First-principles data

At the ωB97M-V//ωB97X-D3(BJ) level, the gas-phase dissociative electron attachment e⁻ + SnMe(OMe) → Sn(OMe) + CH3⁻ (remark: not checked against measurements) shows a thermochemical threshold at 0 K of 2.44 eV.

At the ωB97M-V//ωB97X-D3(BJ) level, dissociative electron capture by gaseous RhOI to give RhO + I⁻ (remark: not checked against measurements) shows a thermochemical threshold at 0 K of -0.81 eV.